Computed values

Formula	Space group	Case	Theory	Workfunction [eV]
(010)-oriented Hf2Y2N3 surface	#12	5.0 Å thick film	r²SCAN	3.04
(110)-oriented Cu3Ni surface	#123	7.1 Å thick film	r2SCAN+rVV10	4.77
(001)-oriented HfMgSb surface	#129	22.0 Å thick film	r²SCAN	3.82
(100)-oriented AlPt2MgBa surface	#119	6.4 Å thick film	LDA	3.26
MgAl2B6	P6/mmm	(10-10) surface, 4.5 Å film	PBEsol	5.04
(101)-oriented Al4Ti2Hf surface	#139	4.1 Å thick film	r2SCAN+SOC	4.37
(100)-oriented Pd3Se2 surface	#63	7.1 Å thick film	LDA	5.20
(100)-oriented GaPdMg surface	#107	6.5 Å thick film	rMS-RPBEl	3.62